Computed values

compound, symmetry, case, functional, remark, result
YSi, Cmcm, Si vacancy, PBEsol + transition-state theory with r2SCAN vibrations, the same calculation in r2SCAN missed its lab check on diffusion in compounds; a lower path may exist, log10 of the defect diffusion coefficient along the a axis in cm²/s at 300 °C -37.1
"dissociative electron ionisation of an isolated GeCl₃(OSiH₃) molecule giving neutral GeCl₂(OSiH₃), Cl⁺ and 2 outgoing electrons", -, -, PBE0-D3(BJ)//ωB97X-D3(BJ), not checked against measurements, 0 K thermochemical limit for the reaction 16.80 eV
Si-site Cl at the symmetric tilt grain boundary with (114) boundary plane and [11̄0] tilt axis in C11b MoSi₂, -, "substituting on the most open Si site, one solute atom per 0.81 nm²", r2SCAN, not checked against measurements, ΔE_seg from a substitutional site in bulk MoSi₂ (negative = attractive) -2.07 eV
surface reaction Rh(CH₃)(CO)₂* + H* ⟶ Rh(CO)₂* + CH₄* on the Rh(211) slab, -, -, RPBE//rev-vdW-DF2, -, activation barrier with respect to the separately adsorbed reactants 0.56 eV
gas-phase dissociative electron attachment e⁻ + SnMe3(OCH2CF3) → SnMe2(OCH2CF3)⁻ + CH3, -, -, PBE0-D3(BJ)//ωB97X-D3(BJ), not checked against measurements, 0 K thermochemical limit for the reaction 0.66 eV
free-standing (111) slab of monoclinic (P21/c) HfO₂ with 5 cation layers, -, with 6 H2O taken up on each face per 49 Å² cell, r2SCAN+rVV10, not checked against measurements, "effective coordination number (ECoN) of cation layer 1, counted from the surface (average of the two surfaces) 6.8; effective coordination number (ECoN) of cation layer 2, counted from the surface (average of the two surfaces) 6.7; effective coordination number (ECoN) of cation layer 3, counted from the surface (average of the two surfaces) 6.7"
Al/Sc-terminated Al₃Sc(111) with one outermost Al atom replaced by Ni, -, Ni relaxes off the site, r2SCAN+rVV10 on rescaled rev-vdW-DF2 geometries, the same calculation in rev-vdW-DF2 missed its lab check on pure metals, "Ni-for-Al replacement energy (reference states: ferromagnetic solid for Ni, elemental solid for Al) 0.33 eV; E_seg (vs. equivalent site 4.9 Å deep, negative when this site is preferred) 0.18 eV"
bare Ru(0001), -, "(cyclopentadienyl)tris(dimethylamido)hafnium adsorbed on a full inhibitor layer of benzaldehyde (bound by benzaldehyde → C7H5O* + ½ H2; 2.5 per nm²), less one molecule per cell,, 1.57 nm² cell", transition-state theory on rev-vdW-DF2//r2SCAN+rVV10, not checked against measurements; with estimated vibrations, Arrhenius E_des for intact molecular desorption at 250 °C 0.87 eV; log10(k_des/s⁻¹) for molecular desorption at 150 °C 8.7; log10(k_des/s⁻¹) for molecular desorption at 250 °C 10.7; log10(k_des/s⁻¹) for molecular desorption at 350 °C 12.1
paratellurite (TeO₂), -, Zr_{Te}, DD-RSH-CAM, this charge state isn't settled, "nearest-neighbour Zr–O distance, charge state +4 2.05 Å; displacement of Zr from the lattice site in charge state +4 0.94 Å; nearest-neighbour Zr–O distance, charge state +3 2.05 Å; displacement of Zr from the lattice site in charge state +3 0.94 Å; nearest-neighbour Zr–O distance, charge state 0 1.91 Å; displacement of Zr from the lattice site in charge state 0 0.00 Å"
aqueous reaction of [Cu(H₂O)₄]⁺ with C₅H₅N to form [Cu(C₅H₅N)(H₂O)₂]⁺ and 2 H₂O, -, "ligand, in any protonation state: pyridine", ωB97M-V/SMD//B3LYP-D4 with no outer waters, this method missed its lab check; the method's mean absolute error on like measurements is 8.1 log units, log K for binding at 25 °C 5.4; Δ_rG⦵(25 °C) -31.1 kJ/mol
Al(CH₃)₃* + TiF₄* -> Al(CH₃)₃F* + TiF₃* on γ-TiAl(110) with Al termination, -, -, harmonic transition-state theory on RPBE//rev-vdW-DF2, "a much lower path may exist; only an estimate, as no saddle converged; further bonds break past the saddle", "log10 of the forward rate constant in s⁻¹ at 200 °C, per site at unit coverages -7.3; log10 of the forward rate constant in s⁻¹ at 300 °C, per site at unit coverages -3.7; log10 of the forward rate constant in s⁻¹ at 400 °C, per site at unit coverages -1.2"
B + Hg system (two neutral atoms in free space), -, "lowest electronic state found, the interaction energy over the bare nuclei's repulsion", scalar-relativistic r2SCAN, not checked against measurements, screening function of the repulsive pair potential at 0.5 Å 0.0569; screening function of the repulsive pair potential at 0.6 Å 0.0394; screening function of the repulsive pair potential at 0.7 Å 0.0270; screening function of the repulsive pair potential at 0.8 Å 0.0184; screening function of the repulsive pair potential at 0.9 Å 0.0126; screening function of the repulsive pair potential at 1 Å 0.00876
"freestanding ZrO₂ membrane with (101) faces and 5 cation layers, derived from the tetragonal P42/nmc polymorph", -, "indexed on a 3.6 × 3.6 × 5.2 Å cell, with 4 HF taken up on each face per 45 Å² cell", one-shot HSE06 on r2SCAN+rVV10 orbitals and geometries, not checked against measurements; sensitive to the arrangement of H, "ionization energy shift with respect to the bare film (referenced to the bulk band edge, average of both faces) -0.17 eV"
α-cristobalite SiO2(101) with 4.9 single silanols per nm², -, "reaction O-SiMe3* + HfCl4 → O-HfCl3* + SiMe3Cl (inhibitor's displacement; following O-H* + SiMe3(NMe2) → O-SiMe3* + HNMe2; the grafted Si is bonded to one O of the surface), 1.63 nm² cell", transition-state theory on rev-vdW-DF2//r2SCAN+rVV10, not checked against measurements, "log10 of the reaction rate per free site in s⁻¹ from the gas at 1 Torr and 100 °C -15.8; log10 of the reaction rate per free site in s⁻¹ from the gas at 1 Torr and 200 °C -12.7; log10 of the reaction rate per free site in s⁻¹ from the gas at 1 Torr and 300 °C -10.6; log10 of the reaction rate per free site in s⁻¹ from the gas at 1 Torr and 400 °C -9.1; log10[k(100 °C)/s⁻¹], starting from the adsorbed state -14.4; log10[k(200 °C)/s⁻¹], starting from the adsorbed state -9.0"
beta-Ga₂O₃, -, "W_{Ga}, on the 4i site with 6 O neighbours at a mean 2.00 Å", HSE06, "spin-orbit coupling matters here, and is left out; less sure for a partly filled d or f shell; the host's gap may be too narrow", (+3/+2) charge transition level above the VBM 1.88 eV; (+3/+2) charge transition level below the CBM 2.34 eV; (+2/+1) charge transition level above the VBM 2.98 eV; (+2/+1) charge transition level below the CBM 1.25 eV; (+1/0) charge transition level above the VBM 4.03 eV; (+1/0) charge transition level below the CBM 0.19 eV
H⁻ + CCl⁺ ion-pair channel of gas-phase CHCl under electron impact, -, -, B2GP-PLYP-D3(BJ)//ωB97X-D3(BJ), not checked against measurements; a ground state's spin is unsure, 0 K thermochemical limit for the reaction 11.63 eV
short-circuited Pd(110)/wurtzite AlN(0001)/Pd(110) capacitor, -, "8 cation planes thick, fcc Pd strained to fit the film, abrupt single-domain model", r2SCAN+rVV10, the same calculation in HSE06 missed its lab check, n-type Schottky barrier with polarisation pointing away from the interface 3.81 eV; n-type SBH (polarization into the interface) 2.95 eV; depth of the valence-band maximum below the electrode Fermi level (P away from the interface) 1.09 eV; p-type Schottky barrier with polarisation pointing towards the interface 1.95 eV
reaction SiF* → F* + Si* on Si/Ti-terminated C54-TiSi2(131) (axes a < b < c), -, -, rev-vdW-DF2, this method missed its lab check; the saddle is mainly another motion than the bond's breaking, activation energy from the adsorbed reactant 0.11 eV
gas-phase conversion of GeH₄ to GeH₃SiH₃ via silylation by Si₂H₆ with release of SiH₄, -, -, r2SCAN-D4//ωB97X-D3(BJ), not checked against measurements, ΔH_rxn at 298 K -12.8 kJ/mol
substitutional Cl on the Al sublattice at the (211) twin boundary in θ-CuAl₂, -, one solute atom per 0.74 nm², RPBE, not checked against measurements, "Rice-Wang change in cleavage work per impurity atom (negative when embrittling), impurity at its minimum-energy site on either cleaved surface -2.42 eV"
AlClI(a) → AlI(a) + Cl(a) on the Al-terminated (110) face of Al₃Ta, -, -, optB88-vdW//rev-vdW-DF2, this method puts whole depositions too far uphill; the surface itself rearranges, ΔE_rxn (species adsorbed separately) 0.43 eV
"wurtzite-structure (B4) CoO(0001) with 5.7 bridging OH per nm², standing in for the native oxide of cobalt", -, "reaction [C2H3O2]* + HfCl4 → Cl* + [C2H3O2]HfCl3* at a full inhibitor layer of acetic acid (bound by AcOH + OH* → C2H3O2* + H2O; 5.7 per nm²), 1.40 nm² cell", optB88-vdW//r2SCAN+rVV10, not checked against measurements; a higher saddle may lie on the way; an unconfirmed saddle; this method nearly closes the oxide's gap, transition-state energy referenced to the reactants at infinite separation -0.22 eV; surface reaction barrier starting from the adsorbed state 0.31 eV
beta-Si₃N₄, -, "C_{Si}, charge -3, spin 1/2, about C1 symmetry, nucleus: Si with 4 N at 1.71 to 2.13 Å and 1 C at 1.94 Å, 1.94 Å from the atom with the most spin", DD-PBE0 on HSE06 geometries, this charge is never the stable one, net spin within the atom's Voronoi cell -0.004 electrons
wurtzite GaN doped with 50% Sc on the cation sites, -, "(0001) film at +2% biaxial strain, one quasi-random Ga24Sc24N48 cell, uniform polarization reversal through the layered hexagonal structure", PBEsol, the same calculation in r2SCAN+rVV10 missed its lab check; real films switch at far lower fields, "E_c,int from the path's maximum slope, forward direction 9.1 MV/cm; E_c,int from the path's maximum slope, backward direction 8.9 MV/cm"